DFT results

When an O atom (bonded to 2 In, 1 Ga and 1 Zn; 3.86 Å from the defect) at an O vacancy (charge 0; the missing O was bonded to 3 In and 1 Zn; nearest metals Zn at 1.7 Å, In at 1.8 Å, In at 2.6 Å, In at 3.1 Å and In at 3.3 Å) in InGaZnO₄ (amorphous, quench rate = 3 K/ps) is calculated with LAK on r²SCAN geometries (remark: such values missed their lab check; a learned potential made the glass), the ¹⁷O C_Q is 4.15 MHz.